DFT results

crystal & space group & system & functional & result \\
\hline
NpCuPO & P4/nmm, no. 129 & neutral point defect V$_\text{O}$, cell size N$_{atoms}$ = 32 & vdW-DF2 & density of states within about 0.4 eV of the Fermi level 0.822 states/eV per atom; spin polarisation near the Fermi level 90.42 %; net spin moment of the cell 26.27 μB; largest spin moment on one atom 3.362 μB \\
ordered Ta$_{0.4375}$Nb$_{0.5625}$ & Pm$\bar{3}$m, no. 221 & neutral point defect V$_\text{Ta}$ (site 1 of 3), cell size N$_{atoms}$ = 32 & rev-vdW-DF2 & density of states within about 0.4 eV of the Fermi level 1.206 states/eV per atom \\
RuNi3Al4 & Cmmm & - & MS-PBEl & density of states within about 0.4 eV of the Fermi level 0.456 states/eV per atom \\
Pd$_{9}$AgSn$_{2}$ & P4/mmm, no. 123 & - & DFT (PBEsol) & density of states within about 0.4 eV of the Fermi level 0.785 states/eV per atom \\
Fe$_{4}$Co$_{7}$Pt$_{3}$ & P4mm, no. 99 & - & HSE06 hybrid DFT & density of states within about 0.4 eV of the Fermi level 0.287 states/eV per atom; spin polarisation near the Fermi level -29.71 %; largest spin moment on one atom 3.323 μB \\
Hf$_{2}$PdAl$_{3}$ & P6$_{3}$/mmc, no. 194 & - & DFT (PBEsol) & density of states within about 0.4 eV of the Fermi level 0.793 states/eV per atom \\
HfNi$_{2}$Si$_{2}$ & I4/mmm, no. 139 & - & r²SCAN-L & density of states within about 0.4 eV of the Fermi level 0.551 states/eV per atom \\
Pd$_{5}$Se$_{8}$ & I$\bar{4}$m2, no. 119 & - & rev-vdW-DF2 & density of states within about 0.4 eV of the Fermi level 0.455 states/eV per atom \\